When Fe1 Mg2 O4 (space group Cmmm) is calculated with r2SCAN+U, the calculated least direct gap is 1.83 eV.
When O6 Pb1 Ti2 (space group C2/m) is calculated with HSE06 hybrid DFT, the calculated least direct gap is 2.54 eV.
We ran HSE06 hybrid DFT on Sr2Pb3O8 (space group C2/m) and found that its calculated least direct gap is 2.65 eV.
We ran HSE06 hybrid DFT on Mn1 O3 Si1 (space group C2/c) and found that its calculated least direct gap is 4.21 eV, its density is 3.70 g/cm³ and its energy above competing phases is 6 meV/atom. As measured, Mn1 O3 Si1 (P-1) has a density of 3.72 g/cm³ (298 K).